amorphous HfO2 with 6.7 OH per nm², reaction Hf(NMe2)4 → HfC8H24N4(H)* (in which the surface's O-H bond parts, with what it took from the surface in brackets; Hf(NMe2)4 = tetrakis(dimethylamido)hafnium) at a full inhibitor layer of phenylphosphonic acid (bound by PhPO3H2 + OH* → PC6H5O3* + H* + H2O; 3.3 per nm²), 1.19 nm² cell, gas at 10 Pa; transition-state theory on ωB97M-V//r2SCAN+rVV10 (remark: not checked against measurements; one patch of a glass that a learned potential made; with estimated vibrations); log10(k/s⁻¹) from the adsorbed state at 250 °C: -2.3